Formula; Symmetry; measured; Method; E_f [eV per atom]
Li2Sr2Mg15; R-3m, rhombohedral; -; r²SCAN; -0.04
Y2Rh3In; R-3m; -; r²SCAN; -0.74
FeTaO4; P2/c, monoclinic; -; r²SCAN; -2.50
Ti2Mo2C3; C2/m; -; r²SCAN; -0.60
CdAlBiTe; Pca21; -; r2SCANh; -0.32
Rh2FeAl; Fm-3m, cubic; -; r²SCAN; -0.72
BeSO4·4H2O; I-4c2; formation enthalpy -1.3956 eV/atom (298 K); r2SCAN+rVV10; -1.40
Y6Ga2Al; Immm, orthorhombic; -; r²SCAN; -0.48
Rh2TiGe; I4/mmm; -; r²SCAN; -0.83
ScBe3As3; R-3, rhombohedral; -; r2SCAN+rVV10; -0.61
PuFeAl; C2/m, monoclinic; -; r²SCAN; -0.24
La2InTe; Fm-3m, cubic; -; r²SCAN; -0.91
Ca2ZrO4; Pbca; -; r²SCAN; -3.45
SrW2O6; Pnma, orthorhombic; -; r2SCANh; -2.52
Ag4CdIn; F-43m, cubic; -; r²SCAN; 0.05
Ba3Ga2Ge2; Immm, orthorhombic; -; r²SCAN; -0.68
Ti2VMo2; I4/mmm, tetragonal; -; r2SCAN+rVV10; -0.03
GeSiTe3; P-31m, trigonal; -; HSE; -0.07
shandite Rh3Sn2S2; -; -; DFT-LDA; -0.58
GeSb4Se4; P-3m1; -; r2SCAN+rVV10; -0.18
YGaN2; Pna2_1, orthorhombic; -; r²SCAN; -1.12
PtS-type PtO; -; formation enthalpy -71.18 kJ/mol (298 K); r²SCAN; -0.40
BiTaO4; Pnna; -; r²SCAN; -2.43
Cd2ZnS3; Imm2, orthorhombic; -; HSE; -0.83